Simulation summary

Compound & System & Functional & Remark & Result \\
\hline
amorphous In-Ga-Zn oxide (In:Ga:Zn = 1:1:2) & Ga atom (bonded to 4 O and 1 H; to 4 O without the defect; 1.76 Å from the defect) at interstitial H (charge -1; as H on metal; nearest metals Zn at 1.6 Å, Ga at 1.8 Å, Zn at 2.9 Å, Ga at 3.0 Å and Ga at 3.3 Å) & HSE06 on r2SCAN geometries & such values missed their lab check; a learned potential made the glass; usually not the lowest form at this charge; includes a lasting rearrangement of the glass & nuclear quadrupole coupling constant C_Q of ⁷¹Ga -11.3 MHz \\
reaction Br$_2$ + Al(OH)$_2$(PH$_2$)(H$_2$O) → PH$_2$Br + AlBr(OH)$_2$(H$_2$O) in aqueous solution & in pure water, 1 M undissociated molecules, continuum solvation only & PBE0-D3(BJ)/SMD//B3LYP-D4 & checked against only a few measurements & ΔG at 25 °C -237.1 kJ mol⁻¹ \\
Zn_4 supported on β-Si$_3$N$_4$ (10-10) with 4.5 NH$_2$ per nm² and 4.5 NH per nm² & lowest-energy flat-lying configuration & r2SCAN+rVV10 & - & min. d(Zn–Zn), intracluster 2.50 Å; shortest distance to a surface N atom 2.17 Å; q$_B$(cluster) 0.01 e; net spin magnetisation of the cluster by Hirshfeld partitioning 0.0 μ_B; adhesion energy from a single-point free-cluster reference at the supported geometry (positive if bound) 1.46 eV \\
aqueous cleavage of the Si-P bond of SiF3-PH2 (a cluster model of phosphorus-doped silicon) by HF & 3 extra explicit H2O, [etchant] = 1 M, associative pathway & ωB97M-V/C-PCM//B3LYP-D4 & this method missed its lab check; the change with temperature is unreliable & log10(k$_{Eyring}$/s⁻¹) per bond at 80 °C with 1 mol/L etchant 5.1 \\